transition-state theory on RPBE//r2SCAN+rVV10 run on fluorinated α-Al2O3(0001) with 15.3 F/nm², ligand transfer F* + HCl → Cl* + HF, which hands Cl to a top Al atom (originally bonded to 3 O and 3 F), 1.37 nm² supercell (remark: r2SCAN+rVV10 missed its lab check on barriers; a lower path may exist) finished: log10 of the rate per empty site in s⁻¹ for gas-phase reactant at 1 Torr crossing the barrier at 150 °C = -43.2, log10 of the rate per empty site in s⁻¹ for gas-phase reactant at 1 Torr crossing the barrier at 250 °C = -34.4, log10 of the rate per empty site in s⁻¹ for gas-phase reactant at 1 Torr crossing the barrier at 350 °C = -28.5
transition-state theory on rev-vdW-DF2//r2SCAN+rVV10 run on alpha-cristobalite SiO2 (101) surface, single silanol coverage 4.9 /nm², reaction O-WF5* + Si2H6 → O-WHF4* + SiH2(SiH3)F (ligand swap with a co-reactant; following O-H* + WF6 → O-WF5* + HF; the grafted W is bonded to one O of the surface), 1.63 nm² supercell (remark: not checked against measurements) finished: base-10 logarithm of the per-site rate (s⁻¹, per free site) of barrier crossing from the gas at 1 Torr and 100 °C = -10.1, base-10 logarithm of the per-site rate (s⁻¹, per free site) of barrier crossing from the gas at 1 Torr and 200 °C = -7.8, base-10 logarithm of the per-site rate (s⁻¹, per free site) of barrier crossing from the gas at 1 Torr and 300 °C = -6.3, base-10 logarithm of the per-site rate (s⁻¹, per free site) of barrier crossing from the gas at 1 Torr and 400 °C = -5.2, log10 k (s⁻¹) for barrier crossing from the adsorbed state, 100 °C = -3.0, log10 k (s⁻¹) for barrier crossing from the adsorbed state, 200 °C = 0.0